DFT results

Formula; Space group; Case; Functional; Remark; (V_alloy − V_host) per C atom [Å3]
Si; Fd-3m; ordered alloy with C substituting for 1 of 8 Si atoms, neutral Si7C supercell, space group P-43m; r2SCAN; good to about 1 Å³; -22.9